DFT results

## MgCdTe2 in Amm2
r2SCAN meta-GGA results
mean atomic volume: 35.0 Å³ per atom

## TaIrCuAl in F-43m
GGA-PBEsol results
ΔHf: -0.49 eV per atom

## Hf₂O in P3̄m1, fixed Ti₂O cell
GGA-PBEsol results
theoretical band gap: 0.00 eV

## Mg₅STe₄ in R3m
r2SCAN+rVV10 results
harmonic mean of the directional hole effective masses: 0.543 mₑ

## SrMgO₂ in P3₁21
r2SCAN+D3(BJ)-ATM results
mean atomic volume: 15.2 Å³ per atom

## KHBrI in Pm
G0W0+BSE results
lowest direct exciton binding energy: 1.009 eV
E_opt (first bright exciton): 5.468 eV
real part of the complex refractive index at 589 nm with excitonic effects: 1.737

## TaNbMo6 in P4/mmm, +2% biaxial strain in the (100) plane
PET-MAD-S 1.6 (machine-learned potential) results
strain energy per atom: 11.64 meV atom⁻¹
mean biaxial stress (tension positive): 5.530 GPa

## 1T-TiTe2 in P-3m1, +4.5% shear strain between [1-100] and [0001]
r2SCAN+D3(BJ) results
average nearest-neighbor distance ⟨dNN⟩: 2.756 angstrom
shortest Ti–X distance (X in the first shell): 2.756 angstrom
longest Ti bond length in the first coordination shell: 2.766 angstrom

## BaPdGe₃ in I4mm, under uniaxial strain of -2% in the [110] direction
GGA-PBEsol results
theoretical band gap: 0.00 eV

## B2 IrAl in Pm-3m, +0.75% biaxial strain in the (110) plane
GGA-PBEsol results
theoretical band gap: 0.00 eV

## CdPb3TeSSe2 in Amm2
GGA-PBEsol results
lowest Γ-point phonon frequency excluding acoustic modes (imaginary reported as negative): 30.44 cm^-1

## WRu₂Ge in P4/mmm
r2SCAN meta-GGA results
crystallographic density Dx: 13.55 g/cm^3
average nearest-neighbor distance ⟨dNN⟩: 2.600 angstrom
lattice parameter a: 2.897 angstrom
lattice constant c: 6.699 angstrom
average distance from the Ge site to its 8 nearest neighbors: 2.551 angstrom

## Al₄TiSnO₁₀ in Amm2
DFT-LDA results
theoretical band gap: 3.30 eV

## ReCu₄In in F4̄3m, fixed MnCu₄In cell
GGA-PBEsol results
theoretical band gap: 0.00 eV

## titanium dioxide-B, applied [001]–[010] shear of +0.75%
r2SCAN+D3(BJ)-ATM results
mean high-frequency relative permittivity: 5.533
orientationally averaged refractive index in the long-wavelength limit: 2.352
expt.: unstrained TiO2 (anatase, I41/amd): refractive index 2.55 (powder); unstrained TiO2 (rutile, P42/mnm): electronic permittivity 7.37 (weighted mean over directions)

## CsMg₄P₃ in P4/mmm
GGA-PBEsol results
stiffness matrix element C13: 11.39 GPa
stiffness matrix element C33: 44.98 GPa
stiffness matrix element C44: 11.57 GPa
ν_VRH: 0.225
aggregate compressional wave velocity VP: 4.699 km/s
speed of sound (shear waves, polycrystal): 2.799 km/s

## CrGe₂ in P6₂22
HSE06 hybrid DFT results
theoretical band gap: 1.15 eV

## In4AlSb5 in I-4m2
PBEsol+D3(BJ) results
remark: without LO-TO splitting
highest phonon wavenumber at q = 0 (without LO–TO splitting): 315 cm^-1

## La₂Cu₂Zn in Immm
PET-OMat-S (machine-learned potential) results
arithmetic mean of the Voigt and Reuss shear moduli: 18.82 GPa
polycrystalline Young's modulus (Hill): 50.91 GPa
ν_VRH: 0.353
aggregate compressional wave velocity VP: 3.416 km/s
speed of sound (shear waves, polycrystal): 1.628 km/s
elastic Debye temperature θD: 194.6 K

## chalcopyrite cadmium germanium phosphide
r2SCAN meta-GGA results
lowest Γ-point phonon frequency excluding acoustic modes (imaginary reported as negative): 64.76 cm^-1

## Cd₂Zn₃Se₄Te in R3m
HSE06 hybrid DFT results
theoretical smallest valence-to-conduction band gap at the same k-point: 0.751 eV

## CdSiS₃ in R3̄
mBEEF results
mean atomic volume: 19.2 Å³ per atom

## Ir₂Au in Fd3̄m, fixed Ni₂Au cell
AM05 results
near-Fermi-level density of states (DOS, window half-width ≈ 0.2 eV): 1.236 states/eV per atom

## Mg2W3O8 in P63mc
GGA-PBEsol results
remark: doubtful: the cells may differ in a second way, such as a distortion that only some of them made, so their differences needn't come from the stated change
lowest Γ-point phonon frequency excluding acoustic modes (imaginary reported as negative): 47.65 cm^-1

## Sn2PtS3Se3 in Cm, +1% biaxial strain in the (001) plane
DFT-LDA results
remark: doubtful: it relaxed to a cell whose proportions differ from the given one's by over 8%
strain energy per atom: 1.517 meV atom⁻¹
mean biaxial stress (tension positive): 1.108 GPa

## Sc₄InAl in P6̄m2, applied [0001]–[11̄00] shear of +1.5%
GGA-PBEsol results
remark: without LO-TO splitting
highest phonon wavenumber at q = 0 (without LO–TO splitting): 285 cm^-1

## Sc₄Zr in I4/m
HISS results
lowest Γ-point phonon frequency excluding acoustic modes (imaginary reported as negative): 77.80 cm^-1

## CaBi2O6 in P-31m, -1% biaxial strain in the (0001) plane
HSE06 hybrid DFT results
theoretical band gap: 3.00 eV

## Al3BN2P2 in Pm
revM06 results
mean atomic volume: 12.9 Å³ per atom

## IrIn6 in P4/mmm, +3% biaxial strain in the (110) plane, other dimensions held
r2SCAN meta-GGA results
remark: without LO-TO splitting
highest phonon wavenumber at q = 0 (without LO–TO splitting): 145 cm^-1

## YRu2Ge2 in I4/mmm, on the lattice of CaRu2Ge2
MACE-MPA-0 (machine-learned potential) results
lowest Γ-point phonon frequency excluding acoustic modes (imaginary reported as negative): 71.01 cm^-1

## MgSc3C in Pm-3m
PET-OMAD-S (machine-learned potential) results
remark: without LO-TO splitting
highest phonon wavenumber at q = 0 (without LO–TO splitting): 382 cm^-1